Computed values

compound; system; method; remark; eigenvalue of A(³¹P) closest to zero [MHz]; intermediate-magnitude principal value of the ³¹P hyperfine tensor [MHz]; ³¹P HFC A_zz (principal value of largest magnitude) [MHz]
β-silicon nitride; substitutional phosphorus impurity at the silicon site next to a substitutional titanium impurity at the silicon site (P(Si)–Ti(Si)), charge -2, spin 1/2, about C1 symmetry, nucleus: P with 3 N at 1.66 to 1.77 Å, part of the defect, 3.25 Å from the atom with the most spin; DFT-HSE06; the isotropic part lacks core polarization; 36.1; 36.9; 55.3
gallium(III) phosphide; substitutional nitrogen impurity at the phosphorus site next to an interstitial hydrogen atom (N(P)–H(i)), charge 0, spin 1/2, about C3v symmetry, nucleus: P with 4 Ga at 2.36 Å, 4.32 Å from the atom with the most spin, mean of 3 alike; DFT-HSE06; the isotropic part lacks core polarization; -2.61; -3.40; -4.15
indium(III) phosphide; missing phosphorus atom next to an interstitial hydrogen atom (v(P)–H(i)), charge +1, spin 1/2, about Cs symmetry, nucleus: P with 4 In at 2.55 to 2.60 Å, 2.6 Å from the atom with the most spin; DFT-HSE06; "this charge is never the stable one; the isotropic part lacks core polarization"; 82.6; 84.7; 123